First-principles data

A Si atom (bonded to 1 H at 1.47 Å and 3 O at 1.61 to 1.64 Å; 3.6 Å into the amorphous SiO2 from the interface) in a stack of SiO2 on Si0.5Ge0.5(001) strained to Si was studied in PBEsol ΔSCF on HSE06 geometries (remark: atoms' shifts narrowly missed their lab check; one small model of the interface; the alloy is an ordered stand-in; the frozen core made Si's shifts 12% too large in test molecules; includes this model's interface dipole), where its Si 2p binding energy shift relative to the average inside the Si₀.₅Ge₀.₅ layer equals 3.40 eV, its Si 2p BE shift due to initial-state effects, relative to the average BE inside the Si₀.₅Ge₀.₅ equals 1.06 eV and its final-state part of the Si 2p CLS (vs. Si₀.₅Ge₀.₅ interior mean) equals 2.34 eV. Within hybrid DFT (HSE06), interstitial oxygen in a monoclinic HfO₂(010) stack between Pt(111) electrodes (2.9 Å inside the electrode from interface 1, 9.4×10¹³ per cm²) (remark: one site in one model; run without spin; only its sign was checked against measurements) is found to have a ΔSBH for electrons (positive = increase in effective work function) of 0.03 eV. Within ωB97M(2)//PBE0-D3(BJ), the gas-phase reaction B(OH) → B + OH (remark: not checked against measurements) is found to have a bond dissociation energy at 298 K (as an enthalpy) of 661.5 kJ/mol. Within harmonic transition-state theory on r2SCAN+rVV10//rev-vdW-DF2, adsorbed TaBr₅ + adsorbed Si → adsorbed TaBr₄ + adsorbed SiBr on Si-terminated TaSi₂(10-12) (remark: the same calculation in rev-vdW-DF2 missed its lab check on barriers; the barrier may be far too high, as the path may not begin at the reactant's lowest pose) is found to have a log10 of the forward rate constant in s⁻¹ at 200 °C, per site at unit coverages of -0.7, a log10 of the forward rate constant in s⁻¹ at 300 °C, per site at unit coverages of 1.7, a log10 of the forward rate constant in s⁻¹ at 400 °C, per site at unit coverages of 3.3 and a log10 k_b (s⁻¹ per site, unit coverages) at 300 °C of -6.0. an N vacancy near the interface of Si₃N₄ on the polar faces of Al₀.₂₅Ga₀.₇₅N (1.2 Å into the amorphous Si3N4 from interface 1, the metal face, (0001), of Al0.25Ga0.75N against Si3N4, total charge +1, reaction: the N vacancy + H2 → 2 H on its cations) was studied in r2SCAN + harmonic transition-state theory (remark: one path at one site in one model; only H's modes are counted; no tunnelling; not checked against measurements), where its factor by which the forward reaction is faster with hydrogen than with deuterium at 125 °C equals 2.2, its factor by which the forward reaction is faster with hydrogen than with deuterium at 400 °C equals 2.0, its k_H/k_D for the reverse reaction at 125 °C equals 2.2 and its k_H/k_D for the reverse reaction at 400 °C equals 1.7. Within rev-vdW-DF2//r2SCAN+rVV10, the ligand transfer F* + Hhfac → hfac* + HF, which hands hfac to a top Al atom (originally bonded to 5 F) on α-AlF₃(01-12) at its fivefold-coordinated site (1.92 nm² cell) (remark: not checked against measurements) is found to have an adsorption energy of the reactant in the initial state, negative when bound of -1.52 eV and a reaction energy from the separated reactants to the separated products of -0.86 eV. Within DFT (r2SCAN), an H atom (neighbours Ga at 1.66 Å (which has 4 O), In at 1.92 Å (5 O); nearest O at 2.50 and 2.65 Å; H at 2.29 Å) at an O vacancy holding two H (charge 0; as two H on metals; the missing O was bonded to 3 In and 1 Ga; nearest metals Ga at 1.8 Å, In at 2.3 Å, In at 2.7 Å, In at 2.7 Å and In at 3.4 Å) in a-In–Ga–Zn–O with cation ratio In:Ga:Zn = 3:1:1 (remark: such values missed their lab check, which had only other elements; a learned potential made the glass) is found to have a C_Q (e²qQ/h) of ²H of 0.074 MHz and an EFG asymmetry parameter η of 0.14. Within r2SCAN-D4/SMD//B3LYP-D4, F⁻-induced B–O bond scission in the B₂O₃ model cluster B(OH)₂-OB(OH)₂ in water (3 further explicit waters, etchant at 1 mol/L, associative path) (remark: this method missed its lab check) is found to have an activation free energy at 25 °C (largest rise from the reactants or any earlier minimum) of 59.4 kJ/mol and a log₁₀(k_TST/s⁻¹) per bond (25 °C, [etchant] = 1 M) of 2.4.